Calculated properties

Ge3SiO8 in P2/m by r²SCAN → compression modulus 266 GPa
Mg2La3Ga in Cmmm by PET-OMat-S (machine-learned potential) → compression modulus 37 GPa
Mo3P in Pm-3n by PBEsol → compression modulus 271 GPa
tetragonal PtO by PBEsol → compression modulus 214 GPa
Hg3PbSe4 in P-43m by PBEsol → compression modulus 46 GPa
V3ZnC2 in P6_3/mmc by PBEsol → compression modulus 202 GPa
Al3AsSb2 in I-4m2 by PET-OMat-S+D3(BJ) (machine-learned potential) → compression modulus 60 GPa
PbGe2Si7 in R3m by PBEsol → compression modulus 76 GPa